{"formula": "RhAl", "sg": "P6̄m2, #187", "xc": "PBEsol", "electronic DOS g(EF) [states/eV per atom]": 0.715, "Fermi-surface average of vF [10⁵ m/s]": 5.042}
{"formula": "CdMnFe₄O₈", "sg": "F4̄3m, #216", "xc": "r2SCAN", "maximum atom-resolved spin moment [μB]": 4.330}
{"formula": "TaNbSi2", "sg": "R-3m", "case": "at 8 GPa", "xc": "r2SCAN", "cell volume per atom [Å³/atom]": 16.2}
{"formula": "Zr2Mo2C3Si", "sg": "P63mc", "case": "+1.5% uniaxial strain along [1-100]", "xc": "r2SCAN", "theoretical VBM–CBM gap [eV]": 0.00}